First-principles data

## ordered Hf0.25Ti0.75O2 (Pm), under biaxial strain of -2% in the (001) plane
GFN1-xTB (tight binding) results
remark: doubtful: it relaxed to a cell whose proportions differ from the given one's by over 8%
hole effective mass (harmonic mean over directions): 1.991 m0
E_strain: 1.170 meV per atom
direction-averaged in-plane stress σ_ip (positive for tension): -0.180 GPa

## SnBiSbTe4, sheet, biaxially strained in plane by -3%
WC results
hole effective mass (harmonic mean over directions): 0.148 m0
E_strain: 14.17 meV per atom
avg. in-plane σ_2D (tension > 0): -3.422 N/m

## Si5GeN8 (Pm), -2.4% biaxial strain in the (100) plane, other dimensions held
GFN1-xTB (tight binding) results
hole effective mass (harmonic mean over directions): 1.792 m0
E_strain: 19.03 meV per atom
direction-averaged in-plane stress σ_ip (positive for tension): -11.58 GPa

## HfZrO4 (P21/m)
TPSS results
remark: doubtful: the differences between the cells may be largely numerical noise or rounding
hole effective mass (harmonic mean over directions): 1.601 m0

## cubic perovskite rubidium lead trichloride (Pm-3m), at p = 0.5 GPa
vdW-DF2 results
hole effective mass (harmonic mean over directions): 0.198 m0

## ordered Sn0.5Si4.5C (P3), under biaxial strain of +1% in the (0001) plane
GFN1-xTB (tight binding) results
hole effective mass (harmonic mean over directions): 0.869 m0
E_strain: 2.736 meV per atom
direction-averaged in-plane stress σ_ip (positive for tension): 2.383 GPa

## BiPb2NbO6 (Pmm2)
MS2 results
remark: doubtful
hole effective mass (harmonic mean over directions): 1.534 m0

## ordered Si1.5Ge1.5N4 (P-6)
r²SCAN results
remark: doubtful
hole effective mass (harmonic mean over directions): 4.432 m0

## TiSi3O8 (C2/m), with the lattice vectors of GeSi3O8
r²SCAN results
hole effective mass (harmonic mean over directions): 1.407 m0

## Zn2SO (Cm), [001]–[100] shear strain: +1.5%
GLLB-SC results
remark: doubtful
hole effective mass (harmonic mean over directions): 0.638 m0

## ordered Ga2Se1.5Te1.5, sheet, with the lattice vectors of Sb4Se3Te3
r²SCAN results
remark: doubtful: a control may not isolate what it is meant to, or may not be quite as described
hole effective mass (harmonic mean over directions): 0.451 m0

## Sn2SO5 (C2/m)
GGA-PBEsol results
hole effective mass (harmonic mean over directions): 1.293 m0

## ordered Ga0.25Al0.75N (Pm), under biaxial strain of -1% in the (010) plane
DFT-LDA results
hole effective mass (harmonic mean over directions): 0.636 m0

## aluminum orthovanadate (I-4m2), under biaxial strain of +0.5% in the (100) plane
PW91 results
hole effective mass (harmonic mean over directions): 1.957 m0
E_strain: 0.522 meV per atom
direction-averaged in-plane stress σ_ip (positive for tension): 1.586 GPa

## ScSbSe3, sheet
optB86b-vdW results
hole effective mass (harmonic mean over directions): 0.416 m0

## CdZnAl4O8 (F-43m)
DFT-LDA results
remark: doubtful
hole effective mass (harmonic mean over directions): 0.871 m0